Simulation summary

| formula | symmetry | system | theory | unpaired electron number in the q = +4 state | unpaired electron number in the q = +2 state | unpaired electron number in the q = 0 state | unpaired electron number in the q = -1 state | unpaired electron number in the q = -2 state |
|---|---|---|---|---|---|---|---|---|
| HgZn₂S₃ | Fdd2, orthorhombic | Hg monovacancy | r2SCAN with HSE06 band edges | 0.00 | 0.00 | 0.00 | 1 | 0.00 |